Computed values

C12H28NiP2Se4 (P21/c), at 3 GPa / r²SCAN / theoretical Eg (direct) 1.350 eV
Na2LaScTe4 (P2/m), on the lattice of Na2YScTe4 / GGA-PBEsol / theoretical Eg (direct) 0.674 eV